{"compound": "Ag2AuSn4", "space_group": "C2/m, #12", "method": "DFT-LDA", "DOS within ~0.4 eV of E_F [states/eV per atom]": 0.409}
{"compound": "famatinite-type Cu3SbSe4", "system": "phosphorus atom occupying an antimony lattice site, on 1 of 4 sublattice sites", "method": "DFT (PBEsol)", "DOS within ~0.4 eV of E_F [states/eV per atom]": 0.347}
{"compound": "cubic Laves phase ThOs2", "method": "r2SCAN+rVV10", "DOS within ~0.4 eV of E_F [states/eV per atom]": 0.887}
{"compound": "Hf3Pd3Zn2", "space_group": "P6_3/mcm, #193", "method": "r2SCAN meta-GGA", "remark": "doubtful: the average over energy may be far from the value at the Fermi level itself, and can even change the other way", "DOS within ~0.4 eV of E_F [states/eV per atom]": 0.595}